Simulation summary

CH3CH2CH2CH3/Ir(211) by rev-vdW-DF2 → vibrational zero-point energy change accompanying adsorption -0.08 eV, q_Bader(ads) 0.08 e, ΔΦ_ads at an area of 1.09 nm² per adsorbate -0.65 eV, harmonic ν_max of the adsorbate 3027 cm-1
MoCp(CO)2(NO) adsorbed on Mo(110) by rev-vdW-DF2 (remark: some starts fell apart, so it may be short-lived) → vibrational zero-point energy change accompanying adsorption -0.07 eV, q_Bader(ads) -2.84 e, ΔΦ_ads at an area of 1.75 nm² per adsorbate -0.53 eV, harmonic ν_max of the adsorbate 3159 cm-1